Computed values

Calculations on ZrCuAl2 [No. 12] with r²SCAN yield a length of lattice vector a of 9.149 Å, a b lattice parameter of 5.285 Å and a c-axis length of 8.513 Å.

With PET-OMat-S (machine-learned potential), we obtain for BSiGeP [P-4] a Debye temperature from elastic constants of 616.3 K.

With HSE, we obtain for the V_Tc⁰ defect in Rb2TcCl6 [No. 225] (cell size N_atoms = 36) an average DOS within approximately ±0.4 eV of the Fermi level of 0.495 states/eV per atom.

Calculations on a sheet of Nb2RhS6 [C2/m] (2 layers) with LDA (remark: doubtful) yield a WF of 6.15 eV.

Calculations on the (0001) surface plane of D024 ZrPt3 (6.9 Å thick film) with r2SCAN+D3(BJ)+SOC yield a WF of 5.03 eV.

With WC, we obtain for CaY2As2 [P4/mbm] an average DOS within approximately ±0.2 eV of the Fermi level of 0.307 states/eV per atom.

With MN15-L, we obtain for the Co_Ni defect (next to 1 Ti and 7 Zn) in TiNi3Zn2 [No. 164] (x_Co = 4.17%) an average DOS within approximately ±0.4 eV of the Fermi level of 0.644 states/eV per atom.

With BEEF-vdW, we obtain for the (101) surface plane of Hf4RhCu [No. 123] (12.2 Å thick film) (remark: doubtful: it includes the strain energy of another functional's geometry) a surface formation energy of 2.25 J/m^2.